Computed values

1. thermal ALD of Al3Sc on Al/Sc-terminated Al3Sc(111) from Sc(MeCp)3, then AlH(CH3)2, doses: 10 Pa for 2 s then 100 Pa for 10 s, with 5 s purges: a mean-field microkinetic model on optB88-vdW//rev-vdW-DF2 (worse than guessing on published processes) (remark: this model missed its lab check; growth from the precursor alone may be false; the precursor already loosens a ligand as it lands; the model has no sink for the precursor's carbon, so any that stays limits growth; the cycles deposit an excess of the co-reactant's metal, with solid C favoured; the co-reactant alone keeps depositing its own metal) net Sc GPC at 400 °C 0.00 atoms/nm²